Simulation summary

crystal; case; method; remark; molecular ΔE_ads (negative for binding) [eV]
methylated amorphous SiO2 with 2.8 × 10¹⁴ Si-CH3/cm² and 1.4 × 10¹⁴ OH/cm² (SiOCH model); "bis(cyclopentadienyl)ruthenium adsorbed on a full inhibitor layer of acetic acid (bound by AcOH + OH* → C2H3O2* + H2O; 0.7 per nm²), simulation cell cross-section 1.45 nm²"; ωB97M-V//r2SCAN+rVV10; "not checked against measurements; one patch of a glass that a learned potential made; the slab may have a lower form"; -0.63